{"compound": "Ni-Ir-Ta glass (22 at.% Ir and 11 at.% Ta, balance Ni)", "method": "r²SCAN", "remark": "a learned potential made the glass; some cells are partly ordered; this method failed its lab check", "κ_tot at 600 K [W/(m·K)]": 14.6}
{"compound": "Ni-Si-Nb glass (29 at.% Si and 19 at.% Nb, balance Ni)", "method": "r²SCAN", "remark": "a learned potential made the glass; this method failed its lab check", "κ_tot at 600 K [W/(m·K)]": 8.59}